Calculations on cubic In2AgNa3 (Fd-3m, cubic) (r2SCAN structure) with r2SCAN + Boltzmann transport with a constant mean free path (remark: not checked against measurements) yield a Δρ⊥/ρ0 (orbital, averaged over three axes, Bλ = 100 T·nm) of 4.7 %, a Δρ⊥/ρ0 (orbital, averaged over three axes, Bλ = 1000 T·nm) of 63 %, a longitudinal Lorentz-force magnetoresistance Δρ/ρ0 (three-axis mean, B × mean free path = 100 T nm) of 2.6 % and a longitudinal Lorentz-force magnetoresistance Δρ/ρ0 (three-axis mean, B × mean free path = 1000 T nm) of 28 %.
Calculations on rhombohedral Mo3Se4 (R-3, rhombohedral) (r2SCAN structure) with r2SCAN with spin–orbit coupling + Boltzmann transport with a constant mean free path (remark: not checked against measurements) yield a Δρ⊥/ρ0 (orbital, averaged over three axes, Bλ = 100 T·nm) of 3.7 %, a Δρ⊥/ρ0 (orbital, averaged over three axes, Bλ = 1000 T·nm) of 110 %, a longitudinal Lorentz-force magnetoresistance Δρ/ρ0 (three-axis mean, B × mean free path = 100 T nm) of 2.0 % and a longitudinal Lorentz-force magnetoresistance Δρ/ρ0 (three-axis mean, B × mean free path = 1000 T nm) of 42 %.
With HSE06 + Boltzmann transport with a constant mean free path, we obtain for hexagonal Sn5Ir6B2 (P-62m, hexagonal) (r2SCAN structure) (remark: not checked against measurements) a Δρ⊥/ρ0 (orbital, averaged over three axes, Bλ = 100 T·nm) of 3.6 %, a Δρ⊥/ρ0 (orbital, averaged over three axes, Bλ = 1000 T·nm) of 98 %, a longitudinal Lorentz-force magnetoresistance Δρ/ρ0 (three-axis mean, B × mean free path = 100 T nm) of 2.1 % and a longitudinal Lorentz-force magnetoresistance Δρ/ρ0 (three-axis mean, B × mean free path = 1000 T nm) of 31 %.
With r2SCAN with spin–orbit coupling + Boltzmann transport with a constant mean free path, we obtain for tetragonal Ag2BaAs2 (I4/mmm, tetragonal) (r2SCAN structure) (remark: not checked against measurements) a Δρ⊥/ρ0 (orbital, averaged over three axes, Bλ = 100 T·nm) of 1.9 %, a Δρ⊥/ρ0 (orbital, averaged over three axes, Bλ = 1000 T·nm) of 67 %, a longitudinal Lorentz-force magnetoresistance Δρ/ρ0 (three-axis mean, B × mean free path = 100 T nm) of 0.40 % and a longitudinal Lorentz-force magnetoresistance Δρ/ρ0 (three-axis mean, B × mean free path = 1000 T nm) of 7.7 %.
Calculations on monoclinic BiPd (P21/c, monoclinic) (r2SCAN structure, axes a < c < b) with PBEsol + Boltzmann transport with a constant mean free path (remark: not checked against measurements) yield a Δρ⊥/ρ0 (orbital, averaged over three axes, Bλ = 100 T·nm) of 3.6 %, a Δρ⊥/ρ0 (orbital, averaged over three axes, Bλ = 1000 T·nm) of 63 %, a longitudinal Lorentz-force magnetoresistance Δρ/ρ0 (three-axis mean, B × mean free path = 100 T nm) of 1.9 % and a longitudinal Lorentz-force magnetoresistance Δρ/ρ0 (three-axis mean, B × mean free path = 1000 T nm) of 32 %.
Calculations on orthorhombic Al5La4Br2 (Cmmm, orthorhombic) (r2SCAN structure, axes c < a < b) with r2SCAN + Boltzmann transport with a constant mean free path (remark: not checked against measurements) yield a Δρ⊥/ρ0 (orbital, averaged over three axes, Bλ = 100 T·nm) of 3.8 %, a Δρ⊥/ρ0 (orbital, averaged over three axes, Bλ = 1000 T·nm) of 85 %, a longitudinal Lorentz-force magnetoresistance Δρ/ρ0 (three-axis mean, B × mean free path = 100 T nm) of 1.8 % and a longitudinal Lorentz-force magnetoresistance Δρ/ρ0 (three-axis mean, B × mean free path = 1000 T nm) of 28 %.
Calculations on orthorhombic ReYB4 (Pbam, orthorhombic) (r2SCAN structure, axes c < a < b) with r2SCAN + Boltzmann transport with a constant mean free path (remark: not checked against measurements) yield a Δρ⊥/ρ0 (orbital, averaged over three axes, Bλ = 100 T·nm) of 2.7 %, a Δρ⊥/ρ0 (orbital, averaged over three axes, Bλ = 1000 T·nm) of 62 %, a longitudinal Lorentz-force magnetoresistance Δρ/ρ0 (three-axis mean, B × mean free path = 100 T nm) of 1.0 % and a longitudinal Lorentz-force magnetoresistance Δρ/ρ0 (three-axis mean, B × mean free path = 1000 T nm) of 18 %.
With r2SCAN with spin–orbit coupling + Boltzmann transport with a constant mean free path, we obtain for L12 Pd3La (r2SCAN structure) (remark: not checked against measurements) a Δρ⊥/ρ0 (orbital, averaged over three axes, Bλ = 100 T·nm) of 0.18 %, a Δρ⊥/ρ0 (orbital, averaged over three axes, Bλ = 1000 T·nm) of 12 %, a longitudinal Lorentz-force magnetoresistance Δρ/ρ0 (three-axis mean, B × mean free path = 100 T nm) of 0.23 % and a longitudinal Lorentz-force magnetoresistance Δρ/ρ0 (three-axis mean, B × mean free path = 1000 T nm) of 14 %.
Calculations on cubic Rh3La4 (I-43d, cubic) (r2SCAN structure) with HSE06 + Boltzmann transport with a constant mean free path (remark: not checked against measurements) yield a Δρ⊥/ρ0 (orbital, averaged over three axes, Bλ = 100 T·nm) of 2.0 %, a Δρ⊥/ρ0 (orbital, averaged over three axes, Bλ = 1000 T·nm) of 58 %, a longitudinal Lorentz-force magnetoresistance Δρ/ρ0 (three-axis mean, B × mean free path = 100 T nm) of 1.0 % and a longitudinal Lorentz-force magnetoresistance Δρ/ρ0 (three-axis mean, B × mean free path = 1000 T nm) of 11 %.
With r2SCAN with spin–orbit coupling + Boltzmann transport with a constant mean free path, we obtain for hexagonal TaPbS2 (P63/mmc, hexagonal) (r2SCAN structure) (remark: not checked against measurements) a Δρ⊥/ρ0 (orbital, averaged over three axes, Bλ = 100 T·nm) of 2.8 %, a Δρ⊥/ρ0 (orbital, averaged over three axes, Bλ = 1000 T·nm) of 47 %, a longitudinal Lorentz-force magnetoresistance Δρ/ρ0 (three-axis mean, B × mean free path = 100 T nm) of 0.10 % and a longitudinal Lorentz-force magnetoresistance Δρ/ρ0 (three-axis mean, B × mean free path = 1000 T nm) of 0.90 %.
Calculations on NiAs-type BiPt (r2SCAN structure) with r2SCAN + Boltzmann transport with a constant mean free path (remark: not checked against measurements) yield a Δρ⊥/ρ0 (orbital, averaged over three axes, Bλ = 100 T·nm) of 1.2 %, a Δρ⊥/ρ0 (orbital, averaged over three axes, Bλ = 1000 T·nm) of 28 %, a longitudinal Lorentz-force magnetoresistance Δρ/ρ0 (three-axis mean, B × mean free path = 100 T nm) of 0.58 % and a longitudinal Lorentz-force magnetoresistance Δρ/ρ0 (three-axis mean, B × mean free path = 1000 T nm) of 13 %.
With r2SCAN + Boltzmann transport with a constant mean free path, we obtain for cubic Al2Pd (Fm-3m, cubic) (r2SCAN structure) (remark: not checked against measurements) a Δρ⊥/ρ0 (orbital, averaged over three axes, Bλ = 100 T·nm) of 0.43 %, a Δρ⊥/ρ0 (orbital, averaged over three axes, Bλ = 1000 T·nm) of 15 %, a longitudinal Lorentz-force magnetoresistance Δρ/ρ0 (three-axis mean, B × mean free path = 100 T nm) of 0.27 % and a longitudinal Lorentz-force magnetoresistance Δρ/ρ0 (three-axis mean, B × mean free path = 1000 T nm) of 8.8 %.
Calculations on D0a Pt3Nb (r2SCAN structure, axes a < c < b) with r2SCAN with spin–orbit coupling + Boltzmann transport with a constant mean free path (remark: not checked against measurements) yield a Δρ⊥/ρ0 (orbital, averaged over three axes, Bλ = 100 T·nm) of 1.5 %, a Δρ⊥/ρ0 (orbital, averaged over three axes, Bλ = 1000 T·nm) of 43 %, a longitudinal Lorentz-force magnetoresistance Δρ/ρ0 (three-axis mean, B × mean free path = 100 T nm) of 0.40 % and a longitudinal Lorentz-force magnetoresistance Δρ/ρ0 (three-axis mean, B × mean free path = 1000 T nm) of 9.4 %.
Calculations on orthorhombic RuLuGe (Pnma, orthorhombic) (r2SCAN structure, axes b < a < c) with LAK + Boltzmann transport with a constant mean free path (remark: not checked against measurements) yield a Δρ⊥/ρ0 (orbital, averaged over three axes, Bλ = 100 T·nm) of 1.5 %, a Δρ⊥/ρ0 (orbital, averaged over three axes, Bλ = 1000 T·nm) of 44 %, a longitudinal Lorentz-force magnetoresistance Δρ/ρ0 (three-axis mean, B × mean free path = 100 T nm) of 0.85 % and a longitudinal Lorentz-force magnetoresistance Δρ/ρ0 (three-axis mean, B × mean free path = 1000 T nm) of 17 %.
Calculations on alpha-Zr (P63/mmc) (r2SCAN structure) with HSE06 + Boltzmann transport with a constant mean free path (remark: not checked against measurements) yield a Δρ⊥/ρ0 (orbital, averaged over three axes, Bλ = 100 T·nm) of 0.37 %, a Δρ⊥/ρ0 (orbital, averaged over three axes, Bλ = 1000 T·nm) of 22 %, a longitudinal Lorentz-force magnetoresistance Δρ/ρ0 (three-axis mean, B × mean free path = 100 T nm) of 0.10 % and a longitudinal Lorentz-force magnetoresistance Δρ/ρ0 (three-axis mean, B × mean free path = 1000 T nm) of 2.8 %.
With PBEsol + Boltzmann transport with a constant mean free path, we obtain for BaCuSn2 (Cmcm) (r2SCAN structure, axes c < a < b) (remark: not checked against measurements) a Δρ⊥/ρ0 (orbital, averaged over three axes, Bλ = 100 T·nm) of 4.0 %, a Δρ⊥/ρ0 (orbital, averaged over three axes, Bλ = 1000 T·nm) of 86 %, a longitudinal Lorentz-force magnetoresistance Δρ/ρ0 (three-axis mean, B × mean free path = 100 T nm) of 1.7 % and a longitudinal Lorentz-force magnetoresistance Δρ/ρ0 (three-axis mean, B × mean free path = 1000 T nm) of 22 %.
With r2SCAN with spin–orbit coupling + Boltzmann transport with a constant mean free path, we obtain for gamma-NiZrH3 (r2SCAN structure, axes a < c < b) (remark: not checked against measurements) a Δρ⊥/ρ0 (orbital, averaged over three axes, Bλ = 100 T·nm) of 0.81 %, a Δρ⊥/ρ0 (orbital, averaged over three axes, Bλ = 1000 T·nm) of 23 %, a longitudinal Lorentz-force magnetoresistance Δρ/ρ0 (three-axis mean, B × mean free path = 100 T nm) of 0.15 % and a longitudinal Lorentz-force magnetoresistance Δρ/ρ0 (three-axis mean, B × mean free path = 1000 T nm) of 5.5 %.
Calculations on tetragonal In3Co (P42/mnm, tetragonal) (r2SCAN structure) with r2SCAN + Boltzmann transport with a constant mean free path (remark: not checked against measurements) yield a Δρ⊥/ρ0 (orbital, averaged over three axes, Bλ = 100 T·nm) of 2.6 %, a Δρ⊥/ρ0 (orbital, averaged over three axes, Bλ = 1000 T·nm) of 80 %, a longitudinal Lorentz-force magnetoresistance Δρ/ρ0 (three-axis mean, B × mean free path = 100 T nm) of 1.8 % and a longitudinal Lorentz-force magnetoresistance Δρ/ρ0 (three-axis mean, B × mean free path = 1000 T nm) of 42 %.
With HSE06 + Boltzmann transport with a constant mean free path, we obtain for orthorhombic Ni13Lu4C4 (Cmmm, orthorhombic) (r2SCAN structure, axes c < a < b) (remark: not checked against measurements) a Δρ⊥/ρ0 (orbital, averaged over three axes, Bλ = 100 T·nm) of 4.1 %, a Δρ⊥/ρ0 (orbital, averaged over three axes, Bλ = 1000 T·nm) of 78 %, a longitudinal Lorentz-force magnetoresistance Δρ/ρ0 (three-axis mean, B × mean free path = 100 T nm) of 1.5 % and a longitudinal Lorentz-force magnetoresistance Δρ/ρ0 (three-axis mean, B × mean free path = 1000 T nm) of 21 %.
With r2SCAN + Boltzmann transport with a constant mean free path, we obtain for triclinic HgK (P-1, triclinic) (r2SCAN structure, axes a < b < c) (remark: not checked against measurements) a Δρ⊥/ρ0 (orbital, averaged over three axes, Bλ = 100 T·nm) of 3.2 %, a Δρ⊥/ρ0 (orbital, averaged over three axes, Bλ = 1000 T·nm) of 59 %, a longitudinal Lorentz-force magnetoresistance Δρ/ρ0 (three-axis mean, B × mean free path = 100 T nm) of 1.6 % and a longitudinal Lorentz-force magnetoresistance Δρ/ρ0 (three-axis mean, B × mean free path = 1000 T nm) of 25 %.
Calculations on tetragonal Pd5MgP (P4/mmm, tetragonal) (r2SCAN structure) with LAK + Boltzmann transport with a constant mean free path (remark: not checked against measurements) yield a Δρ⊥/ρ0 (orbital, averaged over three axes, Bλ = 100 T·nm) of 1.4 %, a Δρ⊥/ρ0 (orbital, averaged over three axes, Bλ = 1000 T·nm) of 35 %, a longitudinal Lorentz-force magnetoresistance Δρ/ρ0 (three-axis mean, B × mean free path = 100 T nm) of 0.49 % and a longitudinal Lorentz-force magnetoresistance Δρ/ρ0 (three-axis mean, B × mean free path = 1000 T nm) of 9.7 %.
With r2SCAN + Boltzmann transport with a constant mean free path, we obtain for hexagonal Zr5Sb3S (P63/mcm, hexagonal) (r2SCAN structure) (remark: not checked against measurements) a Δρ⊥/ρ0 (orbital, averaged over three axes, Bλ = 100 T·nm) of 4.4 %, a Δρ⊥/ρ0 (orbital, averaged over three axes, Bλ = 1000 T·nm) of 91 %, a longitudinal Lorentz-force magnetoresistance Δρ/ρ0 (three-axis mean, B × mean free path = 100 T nm) of 2.1 % and a longitudinal Lorentz-force magnetoresistance Δρ/ρ0 (three-axis mean, B × mean free path = 1000 T nm) of 26 %.
Calculations on tetragonal CuNb4Si (P4/mcc, tetragonal) (r2SCAN structure) with PBEsol + Boltzmann transport with a constant mean free path (remark: not checked against measurements) yield a Δρ⊥/ρ0 (orbital, averaged over three axes, Bλ = 100 T·nm) of 3.9 %, a Δρ⊥/ρ0 (orbital, averaged over three axes, Bλ = 1000 T·nm) of 69 %, a longitudinal Lorentz-force magnetoresistance Δρ/ρ0 (three-axis mean, B × mean free path = 100 T nm) of 1.5 % and a longitudinal Lorentz-force magnetoresistance Δρ/ρ0 (three-axis mean, B × mean free path = 1000 T nm) of 21 %.
With r2SCAN + Boltzmann transport with a constant mean free path, we obtain for rock-salt LaTe (Fm-3m, cubic) (r2SCAN structure) (remark: not checked against measurements; without dispersion, so weakly bound layers or chains may lie too far apart) a Δρ⊥/ρ0 (orbital, averaged over three axes, Bλ = 100 T·nm) of 0.54 %, a Δρ⊥/ρ0 (orbital, averaged over three axes, Bλ = 1000 T·nm) of 10 %, a longitudinal Lorentz-force magnetoresistance Δρ/ρ0 (three-axis mean, B × mean free path = 100 T nm) of 0.38 % and a longitudinal Lorentz-force magnetoresistance Δρ/ρ0 (three-axis mean, B × mean free path = 1000 T nm) of 2.5 %.
With LAK + Boltzmann transport with a constant mean free path, we obtain for orthorhombic RhZrGe (Pnma, orthorhombic) (r2SCAN structure, axes b < a < c) (remark: not checked against measurements) a Δρ⊥/ρ0 (orbital, averaged over three axes, Bλ = 100 T·nm) of 0.98 %, a Δρ⊥/ρ0 (orbital, averaged over three axes, Bλ = 1000 T·nm) of 28 %, a longitudinal Lorentz-force magnetoresistance Δρ/ρ0 (three-axis mean, B × mean free path = 100 T nm) of 0.39 % and a longitudinal Lorentz-force magnetoresistance Δρ/ρ0 (three-axis mean, B × mean free path = 1000 T nm) of 13 %.
Calculations on cubic GaLi (Fd-3m, cubic) (r2SCAN structure) with r2SCAN + Boltzmann transport with a constant mean free path (remark: not checked against measurements) yield a Δρ⊥/ρ0 (orbital, averaged over three axes, Bλ = 100 T·nm) of 6.7 %, a Δρ⊥/ρ0 (orbital, averaged over three axes, Bλ = 1000 T·nm) of 200 %, a longitudinal Lorentz-force magnetoresistance Δρ/ρ0 (three-axis mean, B × mean free path = 100 T nm) of 4.1 % and a longitudinal Lorentz-force magnetoresistance Δρ/ρ0 (three-axis mean, B × mean free path = 1000 T nm) of 76 %.
Calculations on rhombohedral SnP3 (R-3m, rhombohedral) (r2SCAN structure) with HSE06 + Boltzmann transport with a constant mean free path (remark: not checked against measurements) yield a Δρ⊥/ρ0 (orbital, averaged over three axes, Bλ = 100 T·nm) of 0.46 %, a Δρ⊥/ρ0 (orbital, averaged over three axes, Bλ = 1000 T·nm) of 20 %, a longitudinal Lorentz-force magnetoresistance Δρ/ρ0 (three-axis mean, B × mean free path = 100 T nm) of 0.28 % and a longitudinal Lorentz-force magnetoresistance Δρ/ρ0 (three-axis mean, B × mean free path = 1000 T nm) of 14 %.
With PBEsol + Boltzmann transport with a constant mean free path, we obtain for B2 AgLa (r2SCAN structure) (remark: not checked against measurements; the lattice has imaginary phonons at 295 K in one or more functionals) a Δρ⊥/ρ0 (orbital, averaged over three axes, Bλ = 100 T·nm) of 0.45 %, a Δρ⊥/ρ0 (orbital, averaged over three axes, Bλ = 1000 T·nm) of 23 %, a longitudinal Lorentz-force magnetoresistance Δρ/ρ0 (three-axis mean, B × mean free path = 100 T nm) of 0.13 % and a longitudinal Lorentz-force magnetoresistance Δρ/ρ0 (three-axis mean, B × mean free path = 1000 T nm) of 3.6 %.
With PBEsol + Boltzmann transport with a constant mean free path, we obtain for hexagonal ZnNiLa (P-62m, hexagonal) (r2SCAN structure) (remark: not checked against measurements) a Δρ⊥/ρ0 (orbital, averaged over three axes, Bλ = 100 T·nm) of 2.8 %, a Δρ⊥/ρ0 (orbital, averaged over three axes, Bλ = 1000 T·nm) of 56 %, a longitudinal Lorentz-force magnetoresistance Δρ/ρ0 (three-axis mean, B × mean free path = 100 T nm) of 1.6 % and a longitudinal Lorentz-force magnetoresistance Δρ/ρ0 (three-axis mean, B × mean free path = 1000 T nm) of 26 %.
Calculations on rhombohedral Be17Ta2 (R-3m, rhombohedral) (r2SCAN structure) with r2SCAN + Boltzmann transport with a constant mean free path (remark: not checked against measurements) yield a Δρ⊥/ρ0 (orbital, averaged over three axes, Bλ = 100 T·nm) of 1.7 %, a Δρ⊥/ρ0 (orbital, averaged over three axes, Bλ = 1000 T·nm) of 44 %, a longitudinal Lorentz-force magnetoresistance Δρ/ρ0 (three-axis mean, B × mean free path = 100 T nm) of 1.1 % and a longitudinal Lorentz-force magnetoresistance Δρ/ρ0 (three-axis mean, B × mean free path = 1000 T nm) of 35 %.
With HSE06 + Boltzmann transport with a constant mean free path, we obtain for tetragonal CuHfSiAs (P4/nmm, tetragonal) (r2SCAN structure) (remark: not checked against measurements) a Δρ⊥/ρ0 (orbital, averaged over three axes, Bλ = 100 T·nm) of 2.9 %, a Δρ⊥/ρ0 (orbital, averaged over three axes, Bλ = 1000 T·nm) of 110 %, a longitudinal Lorentz-force magnetoresistance Δρ/ρ0 (three-axis mean, B × mean free path = 100 T nm) of 1.8 % and a longitudinal Lorentz-force magnetoresistance Δρ/ρ0 (three-axis mean, B × mean free path = 1000 T nm) of 50 %.
Calculations on hexagonal ZnCaSi (P63/mmc, hexagonal) (r2SCAN structure) with LAK + Boltzmann transport with a constant mean free path (remark: not checked against measurements) yield a Δρ⊥/ρ0 (orbital, averaged over three axes, Bλ = 100 T·nm) of 2.2 %, a Δρ⊥/ρ0 (orbital, averaged over three axes, Bλ = 1000 T·nm) of 150 %, a longitudinal Lorentz-force magnetoresistance Δρ/ρ0 (three-axis mean, B × mean free path = 100 T nm) of 0.15 % and a longitudinal Lorentz-force magnetoresistance Δρ/ρ0 (three-axis mean, B × mean free path = 1000 T nm) of 2.9 %.